Relaxed structures from a DFT study of a C vacancy near the interface of Al2O3 on 4H-SiC(0001)

They can include metastable forms and reference structures, such as a clean host or a free molecule. Learned potentials proposed many of the starting structures, and made any amorphous part.

A periodic cell (Al50C74H4O81Si75, charge -1, net moment 1 μB), relaxed in r2SCAN:
284
Lattice="11.0974 0 0 -0.4268 11.0892 0 0.2194 0.2714 24.2736" pbc="T T T"
C 8.171 0.798 0.118
C 10.317 3.08 0.221
C 7.304 3.746 0.213
C 4.271 4.44 0.176
C 6.476 6.657 0.221
C 0.43 8.208 0.198
C 5.581 9.631 0.168
C 0.049 0.095 0.286
C 5.165 1.52 0.313
C 3.423 7.515 0.271
C 8.671 8.914 0.256
C 2.58 10.479 0.278
C 2.203 2.34 0.379
C 1.283 5.239 0.374
C 9.451 5.98 0.423
Si 6.477 0.268 0.803
Si 8.597 2.522 0.795
Si 5.597 3.272 0.847
Si 4.73 6.192 0.77
Si 6.885 8.402 0.789
Si 0.449 1.842 0.89
Si 7.722 5.45 0.905
Si 1.696 7.019 0.864
Si 3.92 9.211 0.892
Si 0.862 9.901 0.876
Si 8.993 10.684 0.856
Si 3.482 1.076 0.983
Si 2.626 4.06 1.008
Si 9.908 7.7 0.988
Si 10.697 4.742 1.055
C 6.464 0.304 2.72
C 8.591 2.525 2.725
C 4.724 6.234 2.706
C 6.902 8.443 2.707
C 3.463 1.069 2.825
C 0.482 1.809 2.78
C 5.59 3.276 2.752
C 7.722 5.474 2.786
C 1.742 6.98 2.764
C 9.876 7.708 2.837
C 3.893 9.216 2.757
C 0.903 9.934 2.758
C 9.017 10.67 2.752
C 2.605 4.038 2.852
C 10.709 4.744 2.881
Si 1.747 0.562 3.421
Si 9.861 1.306 3.399
Si 6.882 2.036 3.369
Si 3.897 2.804 3.447
Si 8.988 4.24 3.438
Si 6.006 5.004 3.393
Si 3.03 5.779 3.428
Si 8.155 7.207 3.409
Si 5.18 7.957 3.358
Si 2.187 8.71 3.388
Si 10.296 9.441 3.419
Si 7.311 10.166 3.378
Si 4.338 10.922 3.41
Si 0.899 3.517 3.471
Si 0.059 6.482 3.468
C 2.208 8.741 5.248
C 1.752 0.562 5.305
C 9.863 1.301 5.297
C 6.871 2.042 5.276
C 3.878 2.805 5.329
C 0.898 3.514 5.343
C 8.995 4.248 5.32
C 6.004 5.008 5.288
C 3.024 5.776 5.324
C 0.06 6.472 5.334
C 8.153 7.211 5.295
C 5.175 7.962 5.266
C 10.303 9.432 5.303
C 7.309 10.167 5.277
C 4.328 10.933 5.293
Si 6.46 0.315 5.917
Si 3.458 1.067 5.93
Si 0.475 1.782 5.946
Si 8.572 2.523 5.934
Si 5.595 3.284 5.928
Si 7.715 5.489 5.929
Si 4.733 6.247 5.932
Si 9.872 7.696 5.936
Si 6.88 8.443 5.922
Si 3.905 9.206 5.914
Si 0.921 9.912 5.937
Si 9.018 10.655 5.921
Si 2.59 4.056 5.965
Si 10.711 4.744 5.963
Si 1.771 7.069 5.991
C 6.457 0.308 7.8
C 3.454 1.075 7.81
C 0.482 1.74 7.827
C 8.554 2.499 7.821
C 5.584 3.286 7.814
C 2.555 4.1 7.848
C 10.654 4.671 7.835
C 7.705 5.481 7.809
C 4.72 6.249 7.816
C 9.901 7.652 7.797
C 6.893 8.435 7.81
C 3.939 9.233 7.806
C 0.957 9.805 7.806
C 9.024 10.637 7.803
Si 8.151 0.773 8.438
Si 5.172 1.548 8.425
Si 10.268 2.96 8.444
Si 9.419 5.957 8.441
Si 3.422 7.526 8.42
Si 0.675 7.824 8.382
Si 8.628 8.898 8.434
Si 2.615 10.413 8.438
Si -0.336 11.052 8.428
Si 2.171 2.316 8.452
Si 7.295 3.771 8.458
Si 4.288 4.53 8.45
Si 6.441 6.718 8.459
Si 5.624 9.674 8.459
Si 1.174 5.334 8.559
C 8.129 0.763 10.338
C 5.18 1.544 10.3
C 10.27 2.956 10.331
C 4.318 4.485 10.348
C 9.455 5.972 10.319
C 6.467 6.697 10.346
C 0.519 8.109 10.334
C 8.592 8.912 10.313
C 10.743 11.079 10.313
C 2.199 2.265 10.363
C 7.32 3.784 10.378
C 3.463 7.437 10.365
C 5.599 9.651 10.372
C 2.623 10.41 10.35
C 1.311 5.16 10.456
Si 0.479 1.727 10.899
Si 8.555 2.485 10.9
Si 5.616 3.263 10.923
Si 4.763 6.219 10.949
Si 9.888 7.693 10.94
Si 0.924 9.832 10.922
Si 9.013 10.629 10.899
Si 6.414 0.29 10.98
Si 3.489 1.048 10.952
Si 2.617 3.979 10.97
Si 10.679 4.696 10.975
Si 7.784 5.532 11.038
Si 1.763 6.888 10.991
Si 6.888 8.414 10.996
Si 3.886 9.154 10.957
H 0.508 1.672 12.376
H 4.734 6.181 12.445
O 9.085 10.713 12.538
O 6.198 0.371 12.622
O 3.635 1.142 12.637
O 8.435 2.426 12.569
O 5.612 3.184 12.601
O 10.54 4.644 12.557
O 9.762 7.873 12.606
O 6.926 8.293 12.6
O 3.765 9.259 12.618
O 0.899 9.649 12.584
O 2.789 3.99 12.655
O 7.98 5.699 12.675
O 1.869 6.843 12.666
Al 8.126 7.415 13.545
Al 4.256 10.834 13.475
Al 4.024 2.899 13.56
Al 9.575 1.02 13.744
Al 6.902 2.321 13.732
Al 9.337 4.065 13.678
Al 2.031 8.48 13.668
Al 10.189 9.413 13.667
Al 2.573 5.432 13.924
O 10.328 2.594 14.147
O 10.497 11.102 14.401
O 7.973 1.006 14.608
O 5.132 1.927 14.637
O 7.725 3.742 14.603
O 8.721 8.894 14.613
O 2.722 10.145 14.606
O 3.949 4.396 14.739
O 2.906 7.093 14.746
O 0.488 8.745 14.772
O 2.038 1.681 14.893
Al 1.106 11.055 14.863
O 1.276 4.556 14.96
Al 0.712 2.808 15.051
O 9.761 5.194 15.07
O 5.163 10.445 15.134
O 7.633 6.813 15.24
Al 7.938 5.125 15.727
Al 6.688 11.171 15.78
Al 0.144 5.492 15.971
Al 3.83 9.611 16.061
Al 8.158 8.377 16.211
Al 4.736 1.381 16.252
Al 4.444 4.403 16.422
Al 2.85 7.166 16.496
O 10.965 2.399 16.637
O 0.982 6.888 16.634
Al 0.379 8.617 16.593
O 0.591 10.672 16.611
O 6.231 4.387 16.764
O 4.539 8.005 16.834
O 6.398 1.378 16.895
O 2.318 8.884 16.859
O 7.375 10.009 16.9
O 3.479 11.117 17.027
O 4.053 2.781 17.14
O 9.71 8.46 17.151
O 8.871 5.059 17.328
O 3.258 5.538 17.278
Al 0.237 0.941 17.544
O 0.34 4.712 17.637
Al 6.848 2.946 17.689
Al 10.032 3.576 17.745
O 7.294 7.446 17.718
Al 1.925 10.447 17.852
O 8.528 2.619 18.073
Al 5.633 7.782 18.211
O 1.845 1.107 18.365
Al 1.871 5.183 18.41
Al 8.64 6.474 18.362
O 9.661 11.234 18.536
Al 3.273 2.126 18.581
O 0.584 9.071 18.62
Al 7.127 10.314 18.681
O 5.547 9.487 18.89
Al 9.904 9.07 18.975
O 10.618 2.639 19.241
O 2.371 3.568 19.202
Al 9.149 1.468 19.393
O 6.163 3.462 19.357
O 9.824 7.236 19.419
O 2.691 10.017 19.357
O 7.37 0.814 19.548
O 4.599 1.197 19.475
O 5.36 6.463 19.52
O 8.192 9.301 19.609
O 1.692 6.447 19.682
Al 4.31 10.477 19.668
O 8.131 5.513 19.773
Al 1.785 8.428 19.831
Al 6.472 5.118 19.947
Al 1.002 2.852 20.111
Al 5.916 2.054 20.457
O 3.39 8.142 20.593
Al 9.433 6.289 20.926
O 10.211 9.709 20.941
O 1.517 1.378 21.029
Al 4.427 6.902 21.068
O 9.616 1.166 21.194
O 0.676 4.193 21.188
Al 1.506 5.822 21.43
Al 8.523 9.193 21.407
O 4.521 10.337 21.431
Al 11.155 0.271 21.482
O 1.371 9.09 21.518
O 4.42 2.568 21.602
O 3.422 5.479 21.6
O 11.022 6.852 21.733
O 8.286 7.403 21.713
O 7.205 2.346 21.789
O 6.444 5.152 21.784
O 5.737 7.89 21.848
O 9.25 4.695 22.017
Al 3.03 9.345 22.035
O 7.275 10.369 21.959
Al 2.977 1.456 22.124
Al 8.264 0.951 22.382
Al 7.657 3.963 22.524
Al -0.001 8.528 22.531
Al 5.761 9.609 22.483
Al 3.936 4.076 22.622
Al 6.887 6.793 22.572
Al 10.845 4.21 22.74
O 2.753 10.974 23.021
O 0.386 0.387 23.133
O 3.525 8.046 23.111
O 9.371 9.163 23.111
O 2.598 2.832 23.173
O 1.23 5.266 23.217
H 5.359 1.784 23.492
H 9.721 6.297 23.609

A periodic cell (Al50C74H4O81Si75), relaxed in r2SCAN:
284
Lattice="11.0974 0 0 -0.4268 11.0892 0 0.2194 0.2714 24.2736" pbc="T T T"
C 8.162 0.763 0.122
C 10.313 3.042 0.207
C 7.302 3.718 0.208
C 4.268 4.409 0.169
C 6.47 6.628 0.22
C 0.423 8.175 0.208
C 5.565 9.596 0.19
C 0.045 0.05 0.299
C 5.161 1.486 0.314
C 3.413 7.482 0.277
C 8.659 8.881 0.26
C 2.573 10.443 0.293
C 2.2 2.302 0.37
C 1.277 5.202 0.369
C 9.444 5.948 0.421
Si 6.469 0.233 0.808
Si 8.591 2.487 0.784
Si 5.596 3.241 0.836
Si 4.726 6.16 0.761
Si 6.874 8.369 0.796
Si 0.446 1.803 0.875
Si 7.715 5.421 0.899
Si 1.687 6.983 0.864
Si 3.901 9.171 0.916
Si 0.863 9.857 0.9
Si 8.985 10.648 0.858
Si 3.478 1.039 0.981
Si 2.623 4.021 0.991
Si 10.688 4.703 1.038
Si 9.897 7.668 0.985
C 6.453 0.263 2.729
C 8.585 2.487 2.717
C 5.593 3.243 2.744
C 4.723 6.198 2.701
C 6.893 8.408 2.721
C 3.462 1.022 2.824
C 0.481 1.762 2.772
C 2.606 3.985 2.834
C 7.716 5.446 2.787
C 1.734 6.924 2.773
C 9.868 7.678 2.837
C 3.866 9.162 2.801
C 0.912 9.878 2.801
C 9.012 10.634 2.758
C 10.699 4.698 2.867
Si 1.749 0.519 3.423
Si 9.857 1.271 3.39
Si 6.878 1.998 3.362
Si 3.906 2.753 3.423
Si 0.897 3.473 3.447
Si 8.974 4.201 3.42
Si 6.001 4.973 3.389
Si 3.036 5.719 3.399
Si 0.039 6.437 3.441
Si 8.152 7.178 3.413
Si 5.173 7.917 3.37
Si 10.29 9.408 3.426
Si 7.305 10.133 3.382
Si 4.328 10.873 3.421
Si 2.168 8.623 3.46
C 1.761 0.516 5.311
C 9.863 1.276 5.292
C 6.867 2.005 5.272
C 3.907 2.736 5.3
C 0.902 3.476 5.322
C 8.971 4.211 5.302
C 6.002 4.988 5.295
C 3.05 5.677 5.279
C 0.009 6.413 5.3
C 8.161 7.196 5.312
C 5.171 7.927 5.285
C 10.3 9.413 5.315
C 7.306 10.142 5.285
C 4.312 10.867 5.309
C 2.164 8.575 5.407
Si 6.451 0.282 5.919
Si 3.47 1.021 5.928
Si 0.476 1.753 5.933
Si 8.565 2.495 5.923
Si 5.607 3.257 5.916
Si 2.63 3.958 5.91
Si 10.676 4.695 5.915
Si 7.713 5.474 5.924
Si 4.72 6.221 5.935
Si 9.885 7.685 5.936
Si 6.879 8.425 5.929
Si 9.013 10.642 5.924
Si 1.7 6.742 6.01
Si 3.888 9.142 5.956
Si 0.912 9.879 5.959
C 6.46 0.314 7.805
C 3.481 1.071 7.811
C 0.484 1.782 7.816
C 8.57 2.519 7.812
C 5.614 3.298 7.803
C 2.634 3.977 7.787
C 10.673 4.712 7.789
C 7.719 5.512 7.806
C 4.645 6.28 7.831
C 9.993 7.699 7.818
C 6.904 8.444 7.821
C 3.925 9.232 7.846
C 0.94 9.954 7.836
C 9.026 10.661 7.811
Si 1.324 5.24 8.232
Si 8.152 0.796 8.442
Si 5.19 1.567 8.427
Si 2.194 2.286 8.442
Si 10.281 3 8.428
Si 4.314 4.525 8.434
Si 9.453 6.003 8.436
Si 7.317 3.794 8.451
Si 6.425 6.737 8.466
Si 0.662 8.243 8.54
Si 8.639 8.93 8.452
Si 5.631 9.689 8.481
Si 2.64 10.463 8.469
Si 10.735 11.151 8.45
Si 3.362 7.6 8.561
C 1.352 5.286 10.243
C 8.137 0.806 10.337
C 5.191 1.582 10.3
C 2.205 2.319 10.348
C 10.284 3.017 10.306
C 4.34 4.522 10.325
C 9.467 6.034 10.305
C 8.595 8.96 10.328
C 10.742 11.151 10.335
C 7.334 3.82 10.367
C 6.476 6.726 10.352
C 3.487 7.496 10.437
C 0.501 8.213 10.408
C 5.612 9.691 10.389
C 2.629 10.462 10.378
Si 0.486 1.801 10.907
Si 8.57 2.53 10.892
Si 5.63 3.3 10.92
Si 2.629 4.058 10.902
Si 10.718 4.77 10.893
Si 9.013 10.682 10.919
Si 6.424 0.335 10.992
Si 3.498 1.111 10.961
Si 7.805 5.56 11.028
Si 4.782 6.243 10.972
Si 1.768 6.957 10.983
Si 9.873 7.749 10.978
Si 6.892 8.446 11.008
Si 3.907 9.219 11.006
Si 0.927 9.933 10.989
H 0.518 1.76 12.382
O 10.638 4.702 12.484
H 4.764 6.172 12.462
O 6.2 0.419 12.627
O 3.632 1.21 12.637
O 8.446 2.466 12.552
O 5.613 3.237 12.593
O 2.763 4.075 12.594
O 1.823 6.876 12.649
O 9.757 7.921 12.634
O 6.928 8.295 12.605
O 0.908 9.739 12.635
O 9.08 10.763 12.555
O 8.05 5.703 12.665
O 3.788 9.329 12.651
Al 4.011 2.95 13.545
Al 4.259 10.908 13.505
Al 9.371 4.18 13.618
Al 8.134 7.451 13.57
Al 6.913 2.383 13.736
Al 2.002 8.522 13.707
Al 10.16 9.476 13.711
Al 9.571 1.098 13.752
Al 2.535 5.466 13.913
O 10.33 2.68 14.117
O 10.478 11.167 14.425
O 7.972 1.062 14.612
O 5.124 1.965 14.622
O 7.746 3.799 14.573
O 8.694 8.941 14.629
O 2.712 10.187 14.625
O 3.925 4.427 14.715
O 2.874 7.128 14.734
O 0.461 8.787 14.79
O 2.032 1.725 14.88
Al 1.095 11.102 14.882
O 1.262 4.592 14.958
O 9.766 5.291 15.02
Al 0.702 2.844 15.051
O 7.616 6.846 15.236
O 5.155 10.508 15.155
Al 7.945 5.159 15.71
Al 6.7 11.212 15.788
Al 0.13 5.528 15.976
Al 3.823 9.646 16.077
Al 4.745 1.399 16.241
Al 8.139 8.405 16.228
Al 4.438 4.422 16.403
Al 2.839 7.191 16.493
O 10.945 2.411 16.623
O 0.974 6.917 16.638
Al 0.368 8.643 16.616
O 0.584 10.709 16.626
O 6.231 4.409 16.749
O 4.532 8.028 16.825
O 6.404 1.414 16.891
O 2.312 8.912 16.862
O 7.364 10.034 16.907
O 3.47 11.153 17.041
O 4.055 2.801 17.124
O 9.696 8.475 17.157
O 8.894 5.081 17.296
O 3.253 5.558 17.261
Al 0.223 0.974 17.571
O 0.344 4.721 17.63
Al 6.848 2.978 17.688
Al 10.036 3.586 17.747
O 7.287 7.457 17.716
Al 1.916 10.471 17.864
O 8.525 2.65 18.1
Al 5.624 7.789 18.208
O 1.839 1.132 18.387
Al 1.879 5.184 18.407
Al 8.642 6.485 18.352
O 9.648 11.233 18.544
Al 3.29 2.133 18.568
O 0.573 9.081 18.62
Al 7.117 10.321 18.691
O 5.538 9.491 18.893
Al 9.892 9.082 18.985
O 10.642 2.612 19.218
O 2.388 3.573 19.198
Al 9.146 1.473 19.403
O 6.153 3.467 19.354
O 9.819 7.242 19.419
O 2.68 10.021 19.364
O 4.602 1.194 19.472
O 5.356 6.465 19.515
O 7.367 0.82 19.558
O 8.177 9.301 19.615
O 1.689 6.445 19.68
Al 4.3 10.475 19.678
O 8.133 5.504 19.751
Al 1.776 8.426 19.831
Al 6.471 5.121 19.94
Al 1.026 2.827 20.098
Al 5.924 2.047 20.447
O 3.383 8.138 20.596
Al 9.43 6.28 20.917
O 10.197 9.698 20.948
O 1.515 1.358 21.047
Al 4.418 6.892 21.059
O 9.618 1.165 21.206
O 0.677 4.171 21.173
Al 1.498 5.807 21.422
Al 8.508 9.177 21.41
O 4.508 10.331 21.443
Al 11.153 0.257 21.492
O 1.361 9.079 21.52
O 4.424 2.549 21.603
O 3.418 5.466 21.598
O 11.017 6.837 21.733
O 8.273 7.385 21.703
O 7.204 2.334 21.79
O 6.445 5.141 21.778
O 5.722 7.876 21.857
O 9.248 4.679 22.006
Al 3.019 9.325 22.043
O 7.262 10.353 21.971
Al 2.99 1.425 22.123
Al 8.256 0.935 22.382
Al 7.655 3.95 22.515
Al -0.012 8.517 22.531
Al 5.745 9.593 22.494
Al 3.932 4.055 22.61
Al 6.878 6.778 22.567
Al 10.842 4.179 22.72
O 2.748 10.944 23.042
O 0.385 0.291 23.147
O 3.51 8.028 23.123
O 9.353 9.124 23.117
O 2.599 2.801 23.169
O 1.222 5.237 23.211
H 5.358 1.748 23.493
H 9.712 6.27 23.607

A periodic cell (Al50C74H4O81Si75), relaxed in r2SCAN:
284
Lattice="11.0974 0 0 -0.4268 11.0892 0 0.2194 0.2714 24.2736" pbc="T T T"
C 8.191 0.798 0.121
C 10.337 3.087 0.24
C 7.323 3.744 0.213
C 4.29 4.435 0.169
C 6.499 6.654 0.217
C 0.449 8.205 0.208
C 5.6 9.627 0.17
C 0.066 0.094 0.29
C 5.183 1.514 0.309
C 3.442 7.512 0.273
C 8.693 8.91 0.267
C 2.597 10.476 0.278
C 2.219 2.335 0.373
C 1.303 5.238 0.38
C 9.476 5.98 0.435
Si 6.497 0.266 0.796
Si 8.617 2.523 0.796
Si 5.615 3.268 0.838
Si 4.753 6.187 0.756
Si 6.907 8.398 0.786
Si 0.467 1.842 0.892
Si 7.745 5.448 0.899
Si 1.716 7.017 0.868
Si 3.938 9.209 0.889
Si 0.88 9.899 0.878
Si 9.012 10.682 0.857
Si 3.498 1.073 0.977
Si 2.646 4.053 0.998
Si 9.934 7.695 1.003
Si 10.721 4.749 1.073
C 6.485 0.302 2.715
C 8.614 2.528 2.73
C 5.61 3.269 2.744
C 4.756 6.227 2.691
C 6.927 8.438 2.708
C 3.478 1.065 2.822
C 0.501 1.807 2.787
C 2.625 4.027 2.842
C 7.751 5.472 2.784
C 1.775 6.976 2.774
C 3.912 9.214 2.759
C 0.922 9.93 2.767
C 9.037 10.669 2.757
C 10.74 4.759 2.911
C 9.911 7.699 2.866
Si 5.204 7.951 3.342
Si 1.763 0.557 3.422
Si 9.877 1.305 3.4
Si 6.904 2.034 3.363
Si 3.917 2.797 3.435
Si 9.014 4.242 3.442
Si 6.036 4.994 3.374
Si 3.069 5.762 3.398
Si 8.18 7.202 3.411
Si 2.208 8.706 3.388
Si 10.312 9.441 3.425
Si 7.329 10.165 3.373
Si 4.359 10.925 3.397
Si 0.921 3.514 3.473
Si 0.112 6.492 3.514
C 1.759 0.549 5.316
C 9.873 1.301 5.301
C 6.892 2.042 5.272
C 3.894 2.793 5.323
C 0.917 3.511 5.349
C 9.03 4.256 5.328
C 6.048 4.989 5.267
C 3.094 5.735 5.275
C 8.183 7.205 5.304
C 5.195 7.955 5.252
C 2.231 8.736 5.259
C 10.309 9.434 5.314
C 7.319 10.166 5.275
C 4.346 10.942 5.278
C 0.158 6.499 5.44
Si 6.472 0.318 5.909
Si 3.467 1.061 5.922
Si 0.481 1.779 5.946
Si 8.586 2.529 5.933
Si 5.611 3.274 5.916
Si 2.614 4.042 5.946
Si 7.739 5.483 5.926
Si 4.791 6.219 5.89
Si 6.894 8.443 5.911
Si 3.93 9.223 5.884
Si 0.922 9.896 5.935
Si 9.019 10.661 5.924
Si 10.741 4.75 5.978
Si 1.972 7.042 6.006
Si 9.891 7.706 5.956
C 6.438 0.306 7.795
C 3.432 1.068 7.804
C 0.467 1.748 7.831
C 8.547 2.51 7.823
C 5.576 3.274 7.804
C 2.549 4.112 7.836
C 7.698 5.476 7.807
C 4.762 6.218 7.771
C 9.81 7.679 7.826
C 6.858 8.44 7.798
C 3.906 9.231 7.768
C 0.917 9.781 7.825
C 8.998 10.646 7.81
C 10.651 4.702 7.852
Si 3.432 7.47 8.206
Si 8.126 0.785 8.444
Si 5.154 1.543 8.421
Si 4.29 4.518 8.431
Si 6.439 6.717 8.446
Si 5.59 9.672 8.443
Si 2.59 10.408 8.437
Si 10.721 11.075 8.444
Si 2.156 2.317 8.453
Si 10.252 2.972 8.458
Si 7.278 3.771 8.461
Si 9.38 5.961 8.461
Si 0.41 7.989 8.539
Si 8.551 8.926 8.453
Si 1.166 5.325 8.56
C 3.352 7.433 10.195
C 8.087 0.772 10.341
C 5.146 1.549 10.294
C 10.234 2.97 10.34
C 4.287 4.486 10.327
C 9.405 5.99 10.335
C 6.414 6.708 10.329
C 8.53 8.93 10.331
C 5.542 9.646 10.344
C 2.569 10.424 10.338
C 10.698 11.103 10.324
C 2.168 2.278 10.361
C 7.285 3.792 10.378
C 1.266 5.18 10.436
C 0.422 8.154 10.407
Si 0.447 1.749 10.91
Si 8.514 2.494 10.913
Si 5.585 3.266 10.924
Si 4.685 6.24 10.864
Si 3.819 9.144 10.89
Si 8.964 10.646 10.917
Si 6.367 0.282 10.971
Si 3.461 1.058 10.954
Si 2.589 3.994 10.962
Si 10.629 4.711 10.98
Si 7.724 5.543 11.047
Si 1.704 6.907 10.967
Si 9.8 7.71 10.993
Si 6.823 8.422 11
Si 0.874 9.879 10.963
H 0.49 1.691 12.385
H 4.593 6.298 12.354
O 6.147 0.312 12.601
O 3.611 1.127 12.633
O 8.399 2.438 12.576
O 5.577 3.185 12.597
O 2.761 4.001 12.641
O 10.51 4.671 12.56
O 1.846 6.871 12.627
O 9.696 7.887 12.645
O 6.858 8.305 12.602
O 3.708 9.204 12.557
O 0.872 9.698 12.611
O 9.05 10.729 12.551
O 7.915 5.73 12.673
Al 4.227 10.771 13.448
Al 3.988 2.883 13.569
Al 8.053 7.436 13.566
Al 9.33 4.077 13.702
Al 2.003 8.477 13.663
Al 10.134 9.427 13.707
Al 9.542 1.034 13.761
Al 6.875 2.363 13.765
Al 2.553 5.422 13.931
O 10.311 2.603 14.145
O 10.461 11.114 14.42
O 7.937 1.024 14.607
O 5.132 1.955 14.644
O 7.713 3.768 14.607
O 8.653 8.925 14.627
O 2.715 10.121 14.578
O 3.925 4.391 14.733
O 2.873 7.082 14.729
O 0.455 8.749 14.771
Al 1.088 11.047 14.843
O 2.029 1.68 14.856
O 1.254 4.554 14.953
Al 0.7 2.803 15.052
O 9.744 5.21 15.079
O 5.15 10.43 15.111
O 7.603 6.821 15.253
Al 7.917 5.138 15.748
Al 6.667 11.163 15.773
Al 0.131 5.494 15.978
Al 3.825 9.605 16.055
Al 8.134 8.386 16.234
Al 4.728 1.388 16.251
Al 4.433 4.4 16.419
Al 2.837 7.162 16.487
O 10.963 2.397 16.636
O 0.971 6.89 16.63
Al 0.369 8.618 16.599
O 0.592 10.676 16.6
O 6.224 4.384 16.761
O 4.531 7.998 16.825
O 2.311 8.883 16.841
O 6.387 1.373 16.893
O 7.354 10.014 16.907
O 3.471 11.116 17.006
O 4.04 2.782 17.14
O 9.699 8.466 17.15
O 8.863 5.061 17.337
O 3.247 5.537 17.268
Al 0.237 0.939 17.543
O 0.334 4.712 17.637
Al 6.845 2.941 17.689
O 7.289 7.447 17.729
Al 10.028 3.574 17.751
Al 1.925 10.446 17.843
O 8.527 2.611 18.069
Al 5.622 7.777 18.21
O 1.845 1.103 18.361
Al 1.867 5.18 18.412
Al 8.64 6.478 18.372
O 9.664 11.23 18.537
Al 3.269 2.126 18.587
O 0.582 9.072 18.612
Al 7.117 10.313 18.689
O 5.541 9.48 18.892
Al 9.901 9.08 18.976
O 10.617 2.639 19.244
O 2.367 3.567 19.205
O 2.695 10.007 19.343
Al 9.152 1.464 19.395
O 6.167 3.458 19.356
O 9.827 7.243 19.423
O 4.598 1.193 19.472
O 5.359 6.457 19.519
O 7.365 0.815 19.555
O 8.191 9.306 19.614
O 1.693 6.446 19.681
Al 4.307 10.474 19.67
O 8.136 5.514 19.782
Al 1.784 8.427 19.829
Al 6.475 5.114 19.947
Al 1 2.853 20.118
Al 5.927 2.045 20.452
O 3.388 8.138 20.6
Al 9.443 6.292 20.929
O 10.215 9.708 20.945
O 1.523 1.376 21.028
Al 4.431 6.9 21.064
O 9.625 1.163 21.195
O 0.683 4.192 21.198
Al 1.516 5.821 21.43
Al 8.531 9.193 21.411
O 4.525 10.334 21.433
Al 11.165 0.268 21.485
O 1.375 9.099 21.519
O 4.431 2.561 21.6
O 3.428 5.476 21.6
O 11.033 6.852 21.736
O 8.297 7.406 21.718
O 7.215 2.344 21.791
O 6.45 5.148 21.787
O 5.74 7.885 21.85
O 9.26 4.699 22.026
Al 3.035 9.341 22.037
O 7.285 10.368 21.968
Al 2.986 1.452 22.12
Al 8.275 0.951 22.381
Al 7.668 3.961 22.521
Al 0.009 8.525 22.534
Al 5.769 9.606 22.48
Al 3.951 4.071 22.613
Al 6.896 6.79 22.565
Al 10.855 4.218 22.751
O 2.763 10.971 23.026
O 0.4 0.39 23.139
O 3.529 8.046 23.117
O 9.389 9.157 23.123
O 2.607 2.83 23.17
O 1.239 5.272 23.226
H 5.373 1.777 23.489
H 9.759 6.301 23.621
